Relaxed structures from a DFT study of the reaction BH3(g) → BH2* + H* (dissociative adsorption) at the two atoms of one dimer (bare Ge and bare Ge) on clean Ge(001)-2×1, strained by −3.0% in its plane

They can include metastable forms and reference structures, such as a clean host or a free molecule. Learned potentials proposed many of the starting structures, and made any amorphous part.

A slab (BGe112H35), relaxed in r2SCAN+rVV10 with the first 64 atoms held:
148
Lattice="15.5209 0 0 0 15.5209 0 0 0 25" pbc="T T F"
H 1.94 0.792 6
H 5.82 0.792 6
H 9.701 0.792 6
H 13.581 0.792 6
H 1.94 3.088 6
H 5.82 3.088 6
H 9.701 3.088 6
H 13.581 3.088 6
H 1.94 4.672 6
H 5.82 4.672 6
H 9.701 4.672 6
H 13.581 4.672 6
H 1.94 6.968 6
H 5.82 6.968 6
H 9.701 6.968 6
H 13.581 6.968 6
H 1.94 8.552 6
H 5.82 8.552 6
H 9.701 8.552 6
H 13.581 8.552 6
H 1.94 10.849 6
H 5.82 10.849 6
H 9.701 10.849 6
H 13.581 10.849 6
H 1.94 12.433 6
H 5.82 12.433 6
H 9.701 12.433 6
H 13.581 12.433 6
H 1.94 14.729 6
H 5.82 14.729 6
H 9.701 14.729 6
H 13.581 14.729 6
Ge 1.94 1.94 7.026
Ge 5.82 1.94 7.026
Ge 9.701 1.94 7.026
Ge 13.581 1.94 7.026
Ge 1.94 5.82 7.026
Ge 5.82 5.82 7.026
Ge 9.701 5.82 7.026
Ge 13.581 5.82 7.026
Ge 1.94 9.701 7.026
Ge 5.82 9.701 7.026
Ge 9.701 9.701 7.026
Ge 13.581 9.701 7.026
Ge 1.94 13.581 7.026
Ge 5.82 13.581 7.026
Ge 9.701 13.581 7.026
Ge 13.581 13.581 7.026
Ge 0 1.94 8.47
Ge 3.88 1.94 8.47
Ge 7.76 1.94 8.47
Ge 11.641 1.94 8.47
Ge 0 5.82 8.47
Ge 3.88 5.82 8.47
Ge 7.76 5.82 8.47
Ge 11.641 5.82 8.47
Ge 0 9.701 8.47
Ge 3.88 9.701 8.47
Ge 7.76 9.701 8.47
Ge 11.641 9.701 8.47
Ge 0 13.581 8.47
Ge 3.88 13.581 8.47
Ge 7.76 13.581 8.47
Ge 11.641 13.581 8.47
Ge 3.922 0 9.909
Ge 7.727 0 9.91
Ge 11.672 -0.001 9.917
Ge 15.489 0 9.913
Ge 3.909 3.88 9.914
Ge 7.717 3.876 9.902
Ge 11.683 3.877 9.901
Ge 15.481 3.881 9.909
Ge 3.922 7.76 9.91
Ge 7.741 7.76 9.913
Ge 11.675 7.76 9.919
Ge 15.486 7.761 9.92
Ge 3.909 11.641 9.913
Ge 7.717 11.646 9.903
Ge 11.683 11.644 9.901
Ge 15.481 11.64 9.909
Ge 9.699 3.87 11.241
Ge 9.699 11.652 11.241
Ge 1.949 0.001 11.273
Ge 9.695 -0.001 11.286
Ge 1.931 3.881 11.277
Ge 1.949 7.761 11.275
Ge 9.705 7.76 11.299
Ge 1.931 11.639 11.277
Ge 5.826 0 11.433
Ge 13.583 -0.001 11.439
Ge 5.818 3.878 11.436
Ge 13.579 3.885 11.432
Ge 5.834 7.76 11.426
Ge 5.818 11.643 11.436
Ge 13.579 11.635 11.432
Ge 13.578 7.76 11.454
Ge 1.943 1.94 12.699
Ge 9.708 1.953 12.694
Ge 1.943 5.822 12.702
Ge 9.735 5.779 12.672
Ge 1.943 9.699 12.703
Ge 9.734 9.742 12.671
Ge 1.943 13.582 12.698
Ge 9.708 13.568 12.697
Ge 5.824 1.942 12.922
Ge 13.586 1.941 12.916
Ge 5.817 5.819 12.915
Ge 13.573 5.815 12.937
Ge 5.817 9.702 12.914
Ge 13.572 9.705 12.938
Ge 5.823 13.579 12.922
Ge 13.587 13.579 12.917
Ge 3.816 1.801 14.304
Ge 7.838 1.796 14.302
Ge 0.07 2.078 14.304
Ge 11.581 2.085 14.302
Ge 11.547 5.638 14.302
Ge 0.071 5.68 14.308
Ge 7.857 5.857 14.254
Ge 3.816 5.962 14.31
Ge 3.817 9.562 14.31
Ge 7.857 9.662 14.253
Ge 0.069 9.837 14.308
Ge 11.544 9.884 14.301
Ge 0.072 13.438 14.304
Ge 11.583 13.438 14.303
Ge 3.814 13.723 14.304
Ge 7.835 13.722 14.302
Ge 10.667 0 15.106
Ge 2.908 3.88 15.125
Ge 0.98 7.758 15.128
Ge 2.908 11.643 15.124
Ge 0.976 15.519 15.122
Ge 8.781 3.834 15.177
Ge 10.814 7.761 15.215
Ge 8.78 11.684 15.177
Ge 8.319 7.759 15.688
Ge 3.347 0.002 15.976
Ge 8.303 -0.001 15.966
Ge 0.539 3.877 15.977
Ge 11.158 3.864 16.016
Ge 3.353 7.762 15.983
Ge 0.539 11.638 15.977
Ge 11.157 11.658 16.016
H 11.037 7.762 16.909
B 9.72 7.761 17.283
H 9.655 6.712 17.855
H 9.653 8.809 17.853
